DFT results

RPBE at r²SCAN's lattice predicts that Fe on Ga's site next to interstitial H in wurtzite GaN (P63mc) (charge +1, C3v symmetry) has a bond length r(H–N) in the defect centre of 1.022 Å.
PBEsol at r²SCAN's lattice gives magnesium on the silicon site adjacent to hydrogen at an interstitial site (Mg_Si–H_i) in beta-Si3N4 (P63/m) (Cs-symmetric defect, net charge 0) a bond length r(H–N) in the defect centre of 1.043 Å.